## AgBr3 [R-3m], (11-20) slab, 12.5 Å thin film
DFT-HSE06 results
EA: 5.43 eV